When the AlH(CH₃)₂/NiAl(110) adsorption system (Al/Ni-terminated, 5.3 CH₃/nm² preadsorbed) (0.94 nm² cell) is calculated with rev-vdW-DF2, the shortest bond from adsorbate Al to surface Ni is 2.50 Å, the shortest bond from adsorbate Al to surface Al is 2.94 Å, the shortest bond from adsorbate H to surface Ni is 1.55 Å, the Al-C bond length within the adsorbate is 2.00 Å and the Al-H bond length within the adsorbate is 1.94 Å.